| crystal | symmetry | system | method | remark | CBM effective mass [m0] | measured |
|---|---|---|---|---|---|---|
| MgZn3S2Se2 | P3m1, no. 156 | at 2 GPa | GLLB-SC | - | 0.19 | - |
| YAlSe3 | R3c, no. 161 | - | PBE | - | 0.38 | - |
| AlB3N4 | Imm2 | at 3 GPa | PBE+D3(BJ) | - | 0.52 | - |
| rock-salt MgO | - | at 1.5 GPa | r²SCAN | - | 0.37 | - |
| SnHfSi2O8 | Imm2, no. 44 | - | LDA | - | 0.35 | - |
| In2Ga3AlN6 | Cm, no. 8 | +3% (001) biaxial strain | PBEsol | - | 0.11 | - |
| CaNb2O6 | R3, no. 146 | - | PBEsol | - | 2.35 | - |
| In3Al2P2As3 | R3m, no. 160 | - | LDA | - | 0.06 | - |
| CsBaI3 | Pnma | - | PBEsol | - | 0.94 | - |
| 2H-WSe2 | - | shear strain of +3% between the [1-100] and [0001] directions | r²SCAN | doubtful | 0.45 | - |
| RbKAs2F12 | P-1, no. 2 | - | AM05 | - | 0.93 | - |
| KBSi2O6 | P212121 | at 1.5 GPa | r²SCAN | - | 0.52 | - |
| MgCdZn2S4 | P3m1, no. 156 | +1.5% biaxial strain parallel to (0001), zero out-of-plane strain | r²SCAN | - | 0.20 | - |
| ZnSnO2 | Imma, no. 74 | - | r2SCAN+rVV10 | doubtful | 0.25 | - |
| SrCdHf2O6 | Fm-3m | - | SCAN | doubtful: the gap is so narrow that the bands may be inverted | 0.19 | - |
| 4H-SiC | - | +2% (0001) biaxial strain | GLLB-SC | doubtful: the result may have an error that comes from the set-up or the analysis | 0.36 | unstrained SiC (4H, P63mc): electron mass 0.4 m_e (per valley with 3 valleys, used for Richardson constant on (0001)) |
| WMo3S4Se4 | P3m1 | +5.4% shear strain between [11-20] and [1-100] | rev-vdW-DF2 | doubtful: the gap is so narrow that the bands may be inverted | 0.65 | - |
| CdSn3O4 | - | sheet, -2% uniaxial strain in its plane, at right angles to a shortest lattice vector | PBEsol | doubtful | 2.58 | - |
| HgZn5Se6 | Pm | +1% biaxial strain in the (001) plane | mBJ | - | 0.18 | - |
| ScCu2InO4 | C2/m, no. 12 | -1% (001) biaxial strain | GLLB-SC | - | 0.52 | - |
| W4Se7Te | Cm, no. 8 | -2.4% (100) biaxial strain | PBE+D3(BJ) | doubtful | 0.40 | - |
| HfSnO4 | P-4m2, no. 115 | - | LDA | - | 0.27 | - |
| Li4TaBiNb2O12 | R3, no. 146 | - | PBEsol | - | 2.33 | - |
| HgCl | I4/mmm | -1% biaxial strain in the (100) plane | r²SCAN | - | 0.54 | - |